{"compound": "Co2Cu5", "space_group": "Immm", "method": "DFT-LDA", "net magnetization [μ_B/atom]": 0.4}